Calculated properties

Q: What does rev-vdW-DF2 give for the reaction SiHN(C(CH3)(NCH3))(CH3)* → SiN(C(CH3)(NCH3))(CH3)* + H* on Ru(10-15)?
A: The Si-H bond length in the transition state (breaking bond) is 2.12 angstrom, the absolute value of the transition-state imaginary frequency, frozen slab is 401 1/cm, the Q_ads^TS (Bader, net) is -0.19 e and the ZPE difference between transition state and initial state is -0.04 eV.

Q: What does rev-vdW-DF2 give for SiH2CH3* → SiHCH3* + H* on Ni(111)?
A: The Si-H bond length in the transition state (breaking bond) is 1.93 angstrom, the absolute value of the transition-state imaginary frequency, frozen slab is 263 1/cm, the Q_ads^TS (Bader, net) is 0.38 e and the ZPE difference between transition state and initial state is -0.04 eV.

Q: What does rev-vdW-DF2 give for the decomposition of SiH2Br* into SiHBr* and H* over the Mo/Si-terminated (110) facet of MoSi2 in its tetragonal phase (remark: a lower path, on which other bonds change too, may exist; further bonds break past the saddle)?
A: The Si-H bond length in the transition state (breaking bond) is 2.50 angstrom, the absolute value of the transition-state imaginary frequency, frozen slab is 92 1/cm, the Q_ads^TS (Bader, net) is -0.71 e and the ZPE difference between transition state and initial state is -0.07 eV.

Task: estimate the rev-vdW-DF2 result for the reaction SiH3* → SiH2* + H* on Si-terminated PtSi(011) (axes b < a < c) (remark: the saddle has no imaginary mode on a rigid slab).
Answer: Si-H bond length in the transition state (breaking bond) 1.77 angstrom, Q_ads^TS (Bader, net) 0.13 e and ZPE difference between transition state and initial state -0.03 eV

Q: What does rev-vdW-DF2 give for the reaction Si2H6* + Cl* → SiH3SiH2* + HCl* on Si-terminated ZrSi2(021) (axes c < a < b)?
A: The Si-H bond length in the transition state (breaking bond) is 1.99 angstrom, the H-Cl bond length in the transition state (forming bond) is 1.51 angstrom, the absolute value of the transition-state imaginary frequency, frozen slab is 702 1/cm, the Q_ads^TS (Bader, net) is -0.42 e and the ZPE difference between transition state and initial state is -0.13 eV.

Task: estimate the rev-vdW-DF2 result for the reaction SiH* → H* + Si* on Si-terminated MnP-type RhSi(011) (axes b < a < c).
Answer: Si-H bond length in the transition state (breaking bond) 1.58 angstrom, absolute value of the transition-state imaginary frequency, frozen slab 518 1/cm, Q_ads^TS (Bader, net) 0.27 e and ZPE difference between transition state and initial state -0.05 eV

Task: estimate the rev-vdW-DF2 result for *SiH2I → *SiHI + *H on C54-TiSi2(111) (Si-terminated).
Answer: Si-H bond length in the transition state (breaking bond) 2.32 angstrom, absolute value of the transition-state imaginary frequency, frozen slab 102 1/cm, Q_ads^TS (Bader, net) -0.74 e and ZPE difference between transition state and initial state -0.05 eV

Q: What does rev-vdW-DF2 give for the reaction SiH2Cl* → SiHCl* + H* on Ni/Si-terminated NiSi(111)?
A: The Si-H bond length in the transition state (breaking bond) is 2.12 angstrom, the absolute value of the transition-state imaginary frequency, frozen slab is 684 1/cm, the Q_ads^TS (Bader, net) is -0.04 e and the ZPE difference between transition state and initial state is -0.07 eV.